a-InGaZnO4 obtained at a quenching rate of 3 K ps⁻¹, O atom (neighbours Zn at 1.94 Å (which has 4 O), In at 2.07 Å (6 O), In at 2.10 Å (6 O)), quenched, defect-free, sample ID 3, 1 eV broadening applied, energy calibrant: measured ZnO peak by LAK with a full core hole on r²SCAN geometries (remark: such values missed their lab check; a learned potential made the glass) → peak energy of the O K-edge absorption (5th of 5 peaks) 547.2 eV